a Σ9(114) grain boundary in W, second form, with Cl in hole 2 and Cl for its roomy atom | r2SCAN (VASP, on a learned potential's structure, cutoff ev: 450, mesh ang: 32, semicore: True) | segregation energy per defect: -2.65 eV
Ru (11-24) grain boundary (structure 2) with C at interstitial site 3 | r2SCAN (VASP, on a learned potential's structure, cutoff ev: 450, mesh ang: 32, semicore: True) | segregation energy per defect: -1.26 eV | boundary energy: 1.49 J/m²
Σ3(111) molybdenum grain boundary with sulfur segregated to interstitial site 1 | r2SCAN (our DFT code, on a learned potential's structure, mesh ang: 24) | segregation energy per defect: -2.32 eV | boundary energy: -0.0400 J/m²
phosphorus dopant replacing silicon at site 3 of atomic plane 4 (coordinated by 4 Si) at the interface between silicon and amorphous Co0.50Si0.50, sample 2 | HSE06 + SOC | segregation energy from the bulk: -0.69 eV | shift of the electron barrier: -1.04 eV